{"compound": "Sr2CN2F2", "space_group": "P-3m1", "method": "GAM", "remark": "doubtful", "directionally averaged hole effective mass (harmonic mean) [mₑ]": 6.144}
{"compound": "InGaAsSb", "space_group": "P-4m2", "system": "neutral Cu interstitial, 32-atom cell, from the pure elements", "method": "PET-MAD-S 1.6 (machine-learned potential)", "energy of formation [eV]": 1.2}
{"compound": "TaAu2Cu", "system": "(110) film, about 8 Å thick, with Li for the outermost Au", "method": "HISS+SOC", "computed VBM–CBM gap [eV]": 0.0}
{"compound": "Ba2CuGa7 intermetallic", "space_group": "P4mm", "system": "point defect V_Ga^{0} (site 3 of 5), 30-atom cell, from the pure elements", "method": "DFT (r2SCAN)", "remark": "doubtful", "energy of formation [eV]": 1.5}
{"compound": "Tl2ReBr6", "space_group": "C2/m", "method": "r2SCAN+rVV10", "remark": "not the ground state", "net magnetization [Bohr magnetons per atom]": 0.3}
{"compound": "Ba2MgB2S6", "space_group": "C2/m", "system": "(100) surface, 5.0 Å film", "method": "rSCAN", "CBM depth below vacuum [eV]": 1.9}
{"compound": "Sc6Zn5Si (scandium zinc silicide)", "space_group": "Cmmm", "method": "DFT (r2SCAN)", "density of states within about 0.4 eV of the Fermi energy [states/eV per atom]": 0.637}
{"compound": "silver tetracyanoborate", "space_group": "P-43m", "system": "point defect Pd_Ag, 1 in 4", "method": "DFT (r2SCAN)", "total magnetic moment per cell [μB]": 1, "maximum spin magnetic moment on a single atom [μB]": 0.770}
{"compound": "CaNi4Sb2 (calcium nickel antimonide)", "space_group": "P42/mnm", "system": "(1 0 0)-oriented surface, 11.3 Å film", "method": "DFT (PBEsol)", "specific surface energy [J/m^2]": 1.0}
{"compound": "TlIn4I5 (thallium indium iodide)", "space_group": "C2/m", "system": "point defect Hg_In (site 2 of 2), 1 in 12", "method": "hybrid DFT (HSE06)", "remark": "doubtful: it includes the strain energy of another functional's geometry", "substitutional energy [eV]": 1.3}
{"compound": "CoCr2Te4", "space_group": "C2/m", "method": "hybrid DFT (HSE06)", "remark": "doubtful: it includes the strain energy of another functional's geometry", "E_form [eV per atom]": -0.5}
{"compound": "InGa2Al5P8 (indium gallium aluminum phosphide)", "space_group": "Pm", "system": "point defect Zn_Al (site 3 of 5), 1 in 10", "method": "DFT (PBEsol)", "substitutional energy [eV]": 1.4}